DFT results

Crystal & Symmetry & Case & Theory & Remark & Result \\
\hline
Au2Bi & Fd-3m & - & optB86b-vdW & doubtful & density of states within about 0.4 eV of the Fermi level 0.230 states/eV per atom \\
monoclinic Hf$_{5}$VC$_{2}$N$_{4}$ & Cm, No. 8 & Ta replacing Hf (site 3 of 5), 1 in 15 & GGA-PBEsol & - & density of states within about 0.4 eV of the Fermi level 0.309 states/eV per atom; spin polarisation near the Fermi level 1.30 %; net spin moment of the cell 1.386 μB; largest spin moment on one atom 1.030 μB \\
orthorhombic Ti$_{2}$SiGe & Pmmm, No. 47 & neutral Ge vacancy, 32-atom cell & GGA-PBE & - & density of states within about 0.4 eV of the Fermi level 0.749 states/eV per atom \\
orthorhombic HfZrW$_{3}$Ti$_{3}$Si$_{8}$ & Pmm2, No. 25 & - & GGA-PBEsol & - & density of states within about 0.4 eV of the Fermi level 0.547 states/eV per atom \\
tetragonal HfZrTi$_{2}$N$_{4}$ (hafnium zirconium titanium nitride) & I-4m2, No. 119 & Mo replacing Ti (site 1 of 2), 1 in 8 & GGA-PBEsol & - & density of states within about 0.4 eV of the Fermi level 0.403 states/eV per atom \\
hexagonal MgSnN$_{2}$ (magnesium tin nitride) & P-6m2, No. 187 & C replacing N (next to 3 Mg and 2 Sn), 1 in 16 & GGA-PBEsol & doubtful & density of states within about 0.4 eV of the Fermi level 0.174 states/eV per atom \\
Hf2CN & R-3m & neutral C-on-N antisite, 28-atom cell & revTPSS & - & density of states within about 0.4 eV of the Fermi level 0.215 states/eV per atom \\
trigonal Hf$_{2}$ZrSe$_{3}$Te$_{3}$ & P3m1, No. 156 & Cl replacing Te (site 1 of 3), 8.33% Cl & r2SCAN+rVV10 & doubtful & density of states within about 0.4 eV of the Fermi level 0.187 states/eV per atom \\
GeSSe & P3m1 & P substituting for S (site 1 of 2), 5.56% P & vdW-DF-C09 & - & density of states within about 0.4 eV of the Fermi level 0.246 states/eV per atom \\
Ge5Si2C & P3m1 & In substituting for Ge (site 4 of 5), 20% In & r²SCAN & - & density of states within about 0.4 eV of the Fermi level 0.152 states/eV per atom \\
orthorhombic Au$_{4}$In$_{7}$Sb (gold indium antimonide) & Amm2, No. 38 & - & vdW-DF-cx & - & density of states within about 0.4 eV of the Fermi level 0.347 states/eV per atom \\
rhombohedral NiPt$_{3}$As$_{8}$ (nickel platinum arsenide) & R-3, No. 148 & - & GGA-PBEsol & - & density of states within about 0.4 eV of the Fermi level 0.138 states/eV per atom; shear modulus (Hill average) 85.29 GPa; Young's modulus (Hill average) 214.6 GPa; energy of mixing from PtAs2 and NiAs2 in the Pa-3 structure 12.04 meV/atom; Poisson's ratio (Hill average) 0.258; longitudinal speed of sound in a polycrystal 5.125 km/s \\
trigonal TiV$_{3}$Al$_{2}$C$_{2}$ (titanium vanadium aluminum carbide) & P3m1, No. 156 & neutral Al-on-Ti antisite defect, 32-atom cell & GGA-PBEsol & - & density of states within about 0.4 eV of the Fermi level 0.489 states/eV per atom \\
tetragonal WMoGe$_{2}$Si$_{2}$ & P4mm, No. 99 & Re replacing W, 1 in 4 & LAK & - & density of states within about 0.4 eV of the Fermi level 0.145 states/eV per atom \\
WNbTe4 & P-6m2 & neutral tungsten-on-tellurium antisite (W_Te) (next to 3 Nb), 24-atom cell & rev-vdW-DF2 & - & density of states within about 0.4 eV of the Fermi level 0.274 states/eV per atom \\
tetragonal Lu$_{2}$CoGa$_{8}$ intermetallic & P4/mmm, No. 123 & Al replacing Ga (site 1 of 3), 6.25% Al & GGA-PBEsol & - & density of states within about 0.4 eV of the Fermi level 0.348 states/eV per atom \\
orthorhombic Ti$_{6}$CN$_{5}$ & Cmmm, No. 65 & - & r²SCAN & - & density of states within about 0.4 eV of the Fermi level 0.381 states/eV per atom \\
trigonal Ge$_{3}$Si$_{2}$C & P3m1, No. 156 & Al replacing Ge (next to 3 Ge and 1 Si), 1 in 12 & PBEsol+D3(BJ) & - & density of states within about 0.4 eV of the Fermi level 0.124 states/eV per atom \\
hexagonal WHfS$_{2}$Te$_{2}$ & P-6m2, No. 187 & Cl replacing Te, 1 in 8 & PBE+D3(BJ) & - & density of states within about 0.4 eV of the Fermi level 0.381 states/eV per atom \\
orthorhombic PtSi & - & Al replacing Si, 1 in 16 & r²SCAN & - & density of states within about 0.4 eV of the Fermi level 0.233 states/eV per atom \\
monoclinic Pt$_{4}$GeSi & C2/m, No. 12 & neutral Ge vacancy, 24-atom cell & GGA-PBE & - & density of states within about 0.4 eV of the Fermi level 0.327 states/eV per atom \\
tetragonal KIn$_{2}$Ga$_{2}$ intermetallic & I4/mmm, No. 139 & - & GGA-PBEsol & - & density of states within about 0.4 eV of the Fermi level 0.304 states/eV per atom \\
cubic Ni$_{2}$CuTe$_{4}$ (nickel copper telluride) & Fd-3m, No. 227 & - & GGA-PBEsol & - & density of states within about 0.4 eV of the Fermi level 0.633 states/eV per atom \\
triclinic Sn$_{6}$Ge$_{3}$Si$_{5}$ & P1, No. 1 & neutral Sn-on-Si antisite defect (next to 2 Si and 2 Sn), 28-atom cell & DFT-LDA & - & density of states within about 0.4 eV of the Fermi level 0.097 states/eV per atom \\